| crystal | system | theory | remark | core-level Hf 4f7/2 binding-energy shift (relative to the substrate's own line) [eV] |
|---|---|---|---|---|
| hydroxylated monoclinic HfO₂(-111) surface (2.3 terminal OH/nm², 2.3 bridging OH/nm²) | surface Hf atom (bonded to 6 O, and to O of the adsorbate; 1.8 Å below the adsorbate-free surface's top heavy atom; one of 2 alike) beside reacted MeSO3H (split into CH3O3S (on Hf) and H (on O)), at a coverage of 0.76/nm² | HSE06 ΔSCF on r²SCAN+rVV10 geometries | its lab check passed, but had no case like this; other products may be lower; less sure for a transition metal in a compound | 0.14 |